Computed values

| Crystal | Space group | System | Method | Remark | Result |
|---|---|---|---|---|---|
| substitutional defect Cu_In in an unsupported InSe sheet one monolayer thick | - | - | r²SCAN+rVV10 | not checked against measurements | formation energy when neutral (from fcc Cu and solid In) 1.89 eV |
| SiI<sub>3</sub>OC(CH<sub>3</sub>)(CHC(CH<sub>3</sub>)(O))(ads) → acac(ads) + SiI<sub>3</sub>(ads) on CoSi(100) (Co/Si-terminated) | - | acac: acetylacetonate | optB88-vdW//rev-vdW-DF2 | the same calculation in rev-vdW-DF2 missed its lab check; a lower, chelated state may have been missed; only an estimate, as no saddle converged; further bonds break past the saddle | E<sub>TS</sub> − E<sub>IS</sub>, with the adsorbed reactant as initial state 0.60 eV |
| SiH<sub>3</sub>SiHSiH<sub>3</sub>/C54-TiSi<sub>2</sub>(111) (Si termination, Ti precoverage 17.6 nm⁻²) | - | 1.36 nm² cell | RPBE//rev-vdW-DF2 | the same calculation in rev-vdW-DF2 missed its lab check on clean surfaces; an adsorbed state may be short-lived | formation energy ΔE<sub>f</sub> with respect to gaseous SiH<sub>4</sub> and H<sub>2</sub> -1.72 eV; change in adsorption energy relative to the clean surface (positive = weaker binding) -1.97 eV |
| gaseous SiCl3(OAc)⁻ | - | doublet, anion of: (acetato)trichlorosilane | ωB97X-D3(BJ) | - | min ∠Cl-Si-O 91 °; widest Cl–Si–O angle 167 °; angle subtended at Si by two O atoms 76 ° |
| silicon-rich hydrogenated amorphous silicon nitride (SiN:H) with 13% H (modelled as Si52N56H16) | - | reaction Si-H + H2O → Si-OH + H2 of one molecule with one Si-H bond, at one 1.49 Å bond picked as typical, with the attacked Si bonded to 1 H, 1 N and 2 Si, and the leaving H to 1 Si | PBE0-D3(BJ) on r²SCAN+rVV10 geometries | the glass is a bond-switching model | calculated gamma-point energy gap of the simulation cell before exposure to the molecule 4.08 eV; calculated Γ-point electronic gap of the cell in the initial state (molecule in place, not yet reacted) 4.09 eV; calculated E<sub>g</sub>(Γ) at the transition state 4.00 eV; calculated supercell band gap at Γ in the product state 4.06 eV |
| isolated Mo adatom on one Pt layer pseudomorphic with W(110) | - | - | transition-state theory on r²SCAN+rVV10 | not checked against measurements; functionals disagree on its spin; the added element's arrangement is assumed | Γ<sub>hop</sub> per path in the easiest direction at 25 °C 22000 s⁻¹; Γ<sub>hop</sub> per path in the easiest direction at 100 °C 1.1e+06 s⁻¹; Γ<sub>hop</sub> per path in the easiest direction at 250 °C 8.6e+07 s⁻¹; Γ<sub>hop</sub> per path in the easiest direction at 400 °C 9.9e+08 s⁻¹ |
| rhombohedral O6 Pb2 Ti1 Zr1 | R3m | N interstitial (N<sub>i</sub>) | r²SCAN with HSE06 band edges | a lower state may be missing; the host's gap is unsure | (+3/0) CTL above the VBM 1.45 eV; (+3/0) CTL below the CBM 2.43 eV; (0/−1) CTL above the VBM 1.71 eV; (0/−1) CTL below the CBM 2.17 eV |
| dissociation of adsorbed PtF<sub>3</sub> into adsorbed PtF<sub>2</sub> and an adsorbed F atom on Si-terminated PtSi(011) (axes b < a < c) | - | - | harmonic transition-state theory on RPBE//rev-vdW-DF2 | - | log10 k<sub>f</sub>(200 °C) in s⁻¹ 13.0; log10 k<sub>f</sub>(300 °C) in s⁻¹ 13.0; log10 k<sub>f</sub>(400 °C) in s⁻¹ 13.0; log10 of the reverse rate constant in s⁻¹ at 300 °C, per site at unit coverages 1.7 |
| AlN(0001), with NH2 on three in four of the top Al atoms and NH3 on the rest | - | reaction N-H* + MoCl5 → N-MoCl4* + HCl, 1.00 nm² cell, gas at 10 Pa | transition-state theory on rev-vdW-DF2//r²SCAN+rVV10 | this method missed its lab check on sticking probabilities; a lower path may exist; a proton moves first, over the path's highest saddle; includes a surface proton's move; other bonds change too; the polar slab has an unscreened field | k<sub>B</sub> T² d ln k/dT for the reaction from the adsorbed state at 250 °C 0.48 eV; log10[k(250 °C)/s⁻¹] for the adsorbed precursor state reacting 8.9 |
| the reaction SiCl3* → SiCl2* + Cl* on Co/Si-terminated CoSi2(110) | - | - | rev-vdW-DF2 | - | d<sub>TS</sub>(Cl-Si), breaking bond 2.56 angstrom; ν<sub>imag</sub> of the transition state (magnitude, slab frozen) 38 cm^-1; Bader charge on the adsorbate in the transition state (net) -0.29 e; ΔZPE‡ (forward) -0.01 eV |
| SrTiO<sub>3</sub> perovskite | - | (111) film at +0.5% biaxial strain, space group Cc, pseudocubic axes a ≤ b ≤ c | DFT-LDA | not checked against measurements | lattice parameter along the a axis 3.860 angstrom; lattice parameter b 3.861 angstrom; unit-cell dimension c 3.861 angstrom; cell volume per formula unit 57.53 Å3; average cation–anion–cation bond angle between linked octahedra 170.3 °; max(abs(α − 90°), abs(β − 90°), abs(γ − 90°)) 0.4 ° |
| gaseous Hf2(NMe2)8 in the saturated vapor over solid Hf2(NMe2)8 | - | molecular crystal, space group C2/c, 2 formula units per primitive cell | rev-vdW-DF2 | this method missed its lab check on differences between like compounds; melting and decomposition are ignored; this method overstates metal-organics' vapor pressures, on average over tenfold; a very soft mode may overstate the entropy and pressure; this functional's sublimation energies depend on the pseudopotentials | amount fraction at the temperature at which the equilibrium vapour pressure is 1 Torr 5e-12 |